formula, case, method, remark, ¹⁷O NMR quadrupolar coupling parameter C_Q [MHz]
low-density non-crystalline InGaZnO₄ (mass density 5.24 g/cm³), "O atom (bonded to 1 In, 1 Ga and 1 Zn; 3.89 Å from the defect) at interstitial H (charge +1; as a hydroxyl; nearest metals Zn at 2.5 Å, Zn at 2.6 Å, Zn at 2.6 Å, In at 2.7 Å and In at 3.2 Å)", HSE06 on r2SCAN geometries, such values missed their lab check; a learned potential made the glass; includes a lasting rearrangement of the glass, 5.82